{"compound": "Ca3 H3 P1", "space_group": "Pm-3m", "method": "DFT-PBEsol", "mh* (harmonic average over directions) [m0]": 1.716}
{"compound": "Ag1 Li1 O6 Ta2", "space_group": "R3", "system": "-1% biaxial strain parallel to (0001)", "method": "DFT-PBEsol", "remark": "doubtful", "mh* (harmonic average over directions) [m0]": 1.767}